DFT results

- amorphous In-Ga oxide (In:Ga = 1:2), Ga atom (neighbours O at 1.80, 1.84, 1.99 and 2.05 Å; H at 1.68 Å; nearest metal Ga at 2.79 Å; 1.68 Å from the defect) at an O vacancy holding one H (charge -1; as H on metal; the missing O was bonded to 4 Ga; nearest metals Ga at 1.7 Å, Ga at 2.0 Å, Ga at 2.2 Å, Ga at 2.2 Å and Ga at 3.3 Å): HSE06 on r2SCAN geometries (remark: such values missed their lab check; a learned potential made the glass; it may ionize in a larger cell; metals trap two of the electrons, and in HSE06 such forms are almost never as stable as charge +1) gallium-71 quadrupolar coupling C_Q -24.5 MHz, quadrupolar asymmetry parameter η$_Q$ 0.33
- NH$_2$/NH-terminated amorphous Si$_3$N$_4$ (4.3 NH$_2$/nm², 4.3 NH/nm²), bis(2,4-dimethylpentadienyl)ruthenium adsorbed on a full inhibitor layer of acetic acid (bound by AcOH + NH2* → C2H3O2* + NH3; 4.3 per nm²), 1.16 nm² supercell: r2SCAN+rVV10 (remark: one patch of a glass that a learned potential made; the slab has a lower form) shortest H–O distance between the molecule and an inhibitor (H in the molecule, O in the inhibitor) 2.38 Å, height of the precursor Ru atom above the topmost heavy atom of the undisturbed layer 1.9 Å, Q$_{Bader}$(adsorbate) 0.03 e
- bare ruthenium(0001), reaction Ru(EtCp)2 → C14H17Ru* + H* (by C-H scission; Ru(EtCp)2 = bis(ethylcyclopentadienyl)ruthenium) at a full inhibitor layer of benzenethiol (bound by PhSH → C6H5* + S* + ½ H2; 1.9 per nm²), 1.57 nm² surface unit cell, gas-phase pressure of 10 Pa: transition-state theory on optB88-vdW//r2SCAN+rVV10 (remark: not checked against measurements; an unconfirmed saddle; the inhibitors move aside, over an unknown barrier; with estimated vibrations) Arrhenius activation energy of the reaction from the adsorbed state at 250 °C 2.54 eV, base-10 logarithm of the unimolecular rate constant from the adsorbed state in s⁻¹ at 250 °C -11.7, log10 k$_r$ (reverse reaction, k$_r$ in s⁻¹) at 250 °C -0.9, lg of the reactive collision probability at the surface at 250 °C -21.2
- vacant O site near the interface of the Hf$_{0.5}$Zr$_{0.5}$O$_2$/SiO$_2$ stack on the (001) face of Si, 0.8 Å into the amorphous SiO2 from interface 3, the second interface of SiO2 with Hf0.5Zr0.5O2, at a site bonded to 1 Hf + 1 Si + 1 Zr: HSE06 (remark: one site in one model; a metastable level; not converged with the cell's size; this method missed its lab check) defect level for the vertical transition from charge +2 to +1, measured from the silicon valence band edge 1.69 eV, lattice relaxation energy following the vertical +2 → +1 transition 1.23 eV, mass-weighted displacement ΔQ between charge states +2 and +1 5.7 amu^½ Å